GeSc2TiO6 in R3, ε_biax = +2% in the (0001) plane
functional: GGA-PBEsol
remark: doubtful
hole effective mass (harmonic mean over directions): 5.885 m₀

TiGe3O8 in Immm
functional: GGA-PBE
hole effective mass (harmonic mean over directions): 1.546 m₀

Hf4CoIr3Sb4 in P-43m, +3% uniaxial strain along [111], other dimensions held
functional: GGA-PBEsol
hole effective mass (harmonic mean over directions): 0.318 m₀
strain energy: 14.12 meV/atom
σ_uniaxial (tensile > 0): 7.433 GPa

Li2CdSiSe4 in I-4, ε_biax = +2.4% in the (001) plane
functional: DFT-LDA
hole effective mass (harmonic mean over directions): 0.785 m₀

θ-alumina in C2/m, ε_biax = -4.5% in the (001) plane
functional: GGA-PBEsol
remark: doubtful
hole effective mass (harmonic mean over directions): 1.529 m₀
average in-plane stress (tensile positive): -10.76 GPa

WMo3S6Se2 in Cm
functional: GGA-PBE
hole effective mass (harmonic mean over directions): 0.789 m₀

Sc2YInO6 in R3
functional: r2SCAN meta-GGA
remark: doubtful
hole effective mass (harmonic mean over directions): 2.924 m₀

Ga8PAs7 in Cm, +1.8% shear, axes [001] and [010]
functional: PBE+D3(BJ)
remark: doubtful: the gap is so narrow that the bands may be inverted
hole effective mass (harmonic mean over directions): 0.049 m₀

HfTi2SiO8 in Pmmm
functional: GGA-PBEsol
hole effective mass (harmonic mean over directions): 2.360 m₀

Y2TeO6 in R-3, using the La2TeO6 cell parameters
functional: GGA-PBEsol
remark: doubtful
hole effective mass (harmonic mean over directions): 2.622 m₀

HfSnS4 in P-3m1, +0.8% [11-20] uniaxial strain
functional: rev-vdW-DF2
hole effective mass (harmonic mean over directions): 0.779 m₀
strain energy: 0.498 meV/atom
σ_uniaxial (tensile > 0): 0.963 GPa

SrZrO3 in Pm-3m, on the lattice of SrTiO3
functional: GGA-PBE
hole effective mass (harmonic mean over directions): 0.575 m₀

La2ScAl3O9 in P-3m1, using the La2YAl3O9 cell parameters
functional: GGA-PBE
hole effective mass (harmonic mean over directions): 0.829 m₀

Na2O (sodium oxide) in Pnma, +2% [100] uniaxial strain
functional: r2SCAN meta-GGA
remark: doubtful
hole effective mass (harmonic mean over directions): 2.046 m₀

Si2GeN4 in P2_1/m, +2.4% shear, axes [100] and [010]
functional: r2SCAN meta-GGA
hole effective mass (harmonic mean over directions): 1.120 m₀
strain energy: 1.758 meV/atom
shear stress σ_s: 2.091 GPa

PbCd5S2Se4 in Cm
functional: DFT-LDA
remark: doubtful
hole effective mass (harmonic mean over directions): 0.828 m₀